First-principles data

Task: estimate the r²SCAN+SOC result for Cd2HgSSe2 in P3m1, No. 156.
Answer: formation enthalpy -0.61 eV atom⁻¹

Q: What does MS2 give for InGa2Al3Se3S3 in P31m, No. 157 (remark: doubtful: it includes the strain energy of another functional's geometry)?
A: The formation enthalpy is -0.77 eV atom⁻¹.

Task: estimate the PET-OMAD-S (machine-learned potential) result for ordered Mg0.25Zn0.75Se0.75Te0.25 in Pmm2, No. 25.
Answer: formation enthalpy -0.72 eV atom⁻¹

Q: What does DFT-LDA give for SnAs2Se2Te2 in R3m, No. 160 (remark: doubtful: it includes the strain energy of another functional's geometry)?
A: The formation enthalpy is -0.05 eV atom⁻¹.

Q: What does PET-OMAD-S+D3(BJ) (machine-learned potential) give for KSbTe2 in R-3m, No. 166?
A: The formation enthalpy is -0.49 eV atom⁻¹.

Task: estimate the r2SCAN meta-GGA result for MgYZr2C in P4/mmm.
Answer: formation enthalpy -0.36 eV atom⁻¹

Task: estimate the HSE06 hybrid DFT result for LaCuO3 in R-3c.
Answer: formation enthalpy -1.90 eV atom⁻¹

Task: estimate the optB88-vdW result for HfTiWSi6 in P2, No. 3 (remark: doubtful: it includes the strain energy of another functional's geometry).
Answer: formation enthalpy -0.33 eV atom⁻¹

Q: What does DFT (PBEsol) give for ScRu2P2 in I4/mmm, No. 139?
A: The formation enthalpy is -1.03 eV atom⁻¹.

Task: estimate the DFT-LDA result for PbSnSeTe in P2/m, No. 10.
Answer: formation enthalpy -0.37 eV atom⁻¹

Q: What does MACE-MPA-0 (machine-learned potential) give for Mn3MoCo4 in I4/mmm?
A: The formation enthalpy is 0.02 eV atom⁻¹.

Task: estimate the HSE06 hybrid DFT result for Ga3PAsSb in P3m1 (remark: doubtful: it includes the strain energy of another functional's geometry).
Answer: formation enthalpy -0.35 eV atom⁻¹

Task: estimate the optB88-vdW result for CaZn2Ag2 in I4/mmm.
Answer: formation enthalpy -0.24 eV atom⁻¹

Task: estimate the DFT-LDA result for ZrAu2Al in Fm-3m, No. 225.
Answer: formation enthalpy -0.63 eV atom⁻¹

Task: estimate the r²SCAN+SOC result for PdGa2 in I4/mcm, No. 140.
Answer: formation enthalpy -0.38 eV atom⁻¹

Q: What does r2SCAN meta-GGA give for Al4NAs2Bi in I-4, No. 82?
A: The formation enthalpy is -0.46 eV atom⁻¹.

Q: What does MACE-MPA-0 (machine-learned potential) give for ZrWV4 in F-43m, No. 216?
A: The formation enthalpy is -0.01 eV atom⁻¹.

Q: What does DFT (PBEsol) give for Mg2ScSn in P4/mmm, No. 123?
A: The formation enthalpy is -0.42 eV atom⁻¹.

Q: What does DFT (PBEsol) give for Ni2Sn in Fd-3m?
A: The formation enthalpy is -0.06 eV atom⁻¹.

Task: estimate the HSE06+D3(BJ) result for In3AsS2Se4 in Cm.
Answer: formation enthalpy -0.55 eV atom⁻¹

Q: What does r2SCAN meta-GGA give for ordered Ti0.5Zr0.5Ni in Amm2, No. 38?
A: The formation enthalpy is -0.40 eV atom⁻¹.

Q: What does PET-OMat-S (machine-learned potential) give for Zn2BC2 in I4/mmm, No. 139?
A: The formation enthalpy is 0.71 eV atom⁻¹.

Q: What does PET-MAD-S 1.6 (machine-learned potential) give for CsAcTe2 in P63/mmc, No. 194?
A: The formation enthalpy is -1.75 eV atom⁻¹.

Q: What does PBEsol+D3(BJ) give for tetraarsenic pentasulfide in P21/m, No. 11 (remark: doubtful: it includes the strain energy of another functional's geometry)?
A: The formation enthalpy is -0.14 eV atom⁻¹.